crystal & symmetry & case & theory & remark & result \\
\hline
gaseous Et2O & - & name: diethyl ether & ωB97M-V//ωB97X-D3(BJ) & - & vertical IP 9.66 eV; adiabatic ionization potential 9.34 eV \\
anion dissociation (CrBr$_{2}$⁻ → CrBr⁻ + Br, gas phase) & - & - & ωB97M-V//ωB97X-D3(BJ) & not checked against measurements; a ground state's spin is unsure & dissociation energy D_0 4.69 eV \\
β-gallium oxide & - & substitutional Sb on the Ga site, Ga_oct site, charge state +2, n$_{def}$ = 1 × 10²⁰ cm⁻³, scattering by free carriers not included, isotropic average & r²SCAN + T-matrix and Boltzmann transport & this method missed its lab check on dopants that give free carriers & LTC at 300 K with the defect modelled solely by its mass difference ΔM 17.8 W m-1 K-1 \\
Pt$_{2}$Al$_{3}$ & P$\bar{3}$m1, no. 164 & V_PtV_Al & RPBE & not checked against measurements & E$_{bind}$ (Al vacancy and Pt vacancy, positive means attraction) 0.40 eV \\
hydroxylated monoclinic-phase ZrO$_{2}$ ($\bar{1}$11), bridging OH site density 4.5 per nm² & - & reaction O-H* + ZrCp(NMe2)3 → O-Zr(NMe2)3* + CpH (first ligand exchange), 1.33 nm² slab cell & RPBE//r²SCAN+rVV10 & r2SCAN+rVV10 missed its lab check on barriers; a higher saddle may lie on the way; the saddle covers only a later part of the step & activation barrier from the start of the path 0.12 eV; E$_{TS}$ − E(separated reactants) 1.09 eV; E$_{a}$,rev (from adsorbed products) 1.00 eV; overall reaction barrier, maximum energy rise from any state to a subsequent state, including product desorption 1.26 eV \\
beta-Si3N4 & P63/m & Mg on Si's site next to a vacancy of N, charge -1, Cs symmetry, local vibrational mode: the 2nd highest of 2, mostly of atoms other than the defect's Mg & PBEsol at r²SCAN's lattice & may lie within the host's longitudinal optical band & ν$_{harm}$ 1163 cm-1 \\
gas-phase reaction WCl5 + cyclo[NHSiH2NHSiH2] → W(cyclo[NSiH2NHSiH2])Cl4 + HCl & - & second reactant: a molecular model of a silazane ring of two Si; surface modeled: silicon nitride & ωB97X-D3(BJ) & - & distance between the W and Cl atoms of the reacting bond in the first reactant 2.30 Å; Mayer bond order of the reacting W-Cl bond in the first reactant 1.10; Hirshfeld stockholder charge of the first reactant's tungsten atom 0.51 e \\
tungsten disilicide & I4/mmm, no. 139 & isolated 0.68 nm thick (110) slab, 3 layers of atoms, upper face decorated with ordered chlorine adatoms at an areal density of 5.6 nm⁻² & PBEsol on rescaled r²SCAN geometries & not checked against measurements & [E(slab + n Cl) − E(slab) − (n/2) E(Cl$_{2}$)]/n without ZPE -2.11 eV \\